Simulation summary

Task: estimate the r2SCAN + SOC result for CrNi5 (space group P-62m).
Answer: magnetic anisotropy constant K 0.16 MJ/m³, magnetocrystalline anisotropy energy 0.016 meV per magnetic atom, μ₀H_K 0.40 T, magnetic hardness parameter √(K/(μ₀M_s²)) 0.45 and upper bound on (BH)_max 191 kJ/m³

Q: What does r2SCAN+rVV10 with HSE06 band edges give for a film of CaB2O4 (101) on BiF3 (010) (remark: this method missed its lab check)?
A: The Ec(CaB2O4) - Ec(BiF3) is 2.37 eV.

Task: estimate the DFT-r2SCAN result for Hf3Ni2Ir (space group Cmmm).
Answer: Ir-site Vzz -16.6 ×10²¹ V/m² and asymmetry parameter of the electric field gradient at Ir 0.86

Task: estimate the r2SCAN shifted to the HSE06 gap result for CaScAsO (space group Pmma).
Answer: direct absorption edge (α = 10 μm⁻¹) 2.41 eV

Task: estimate the DFT-r2SCAN result for PtIn4 (space group I4/mmm).
Answer: Pt-site Vzz -1.21 ×10²¹ V/m² and asymmetry parameter of the electric field gradient at Pt 0.00

Task: estimate the DFT-r2SCAN result for Ca4SnAs (space group P4/mmm).
Answer: DOS at the Fermi level 0.26 per eV per atom and band value of the electronic specific heat coefficient 3.66 mJ/(mol K²)

Task: estimate the DFT-r2SCAN result for Zr3Ru2Au (space group P4/mmm).
Answer: Au-site Vzz 0.69 ×10²¹ V/m², asymmetry parameter of the electric field gradient at Au 0.00, absolute value of the nuclear quadrupole coupling constant of gold 9.07 MHz and highest Au NQR frequency 4.53 MHz

Q: What does r2SCAN+rVV10 give for Ag2HgSI2 (space group Cmc21)?
A: The Hg-site Vzz is -62.5 ×10²¹ V/m², the asymmetry parameter of the electric field gradient at Hg is 0.01, the absolute value of the nuclear quadrupole coupling constant of mercury is 585 MHz and the highest Hg NQR frequency is 293 MHz.

Task: estimate the r2SCAN + SOC result for Li3CaMnN3 (space group R-3).
Answer: magnetic anisotropy constant K 0.028 MJ/m³ and magnetocrystalline anisotropy energy 0.015 meV per magnetic atom

Task: estimate the DFT-r2SCAN result for recoil-free γ-ray resonance absorption by iridium-193 in Sr2IrPdAl4 (space group Amm2).
Answer: Ir Mössbauer ΔEQ 3.84 mm/s, Ir-site Vzz 24.8 ×10²¹ V/m² and asymmetry parameter of the electric field gradient at Ir 0.13

Q: What does r2SCAN+U shifted to the HSE06 gap give for Sr3LaCr2O8 (space group Amm2)?
A: The refractive index at 589 nm is 2.19.

Q: What does r2SCAN+U shifted to the HSE06 gap give for BaSmFe2O5 (space group P4/mmm)?
A: The long-wavelength refractive index is 2.56, the electronic dielectric constant is 6.76, the refractive index at 589 nm is 1.86, the birefringence Δn at long wavelengths is 0.939, the birefringence at a wavelength of 589 nm is 1.470 and the direct absorption edge (α = 1 μm⁻¹) is 1.65 eV.